compound & space group & theory & absorption cross section per unit volume of a small sphere in water from 400 to 700 nm [μm²/μm³] & absorption cross section per unit volume of a small sphere in water from 700 to 1350 nm [μm²/μm³] \\
\hline
NpB$_{12}$ & Fm$\bar{3}$m & r²SCAN & 12 & 6.5 \\
K2NiF4-type Sr$_2$RuO$_4$ & - & r²SCAN & 6.5 & 14 \\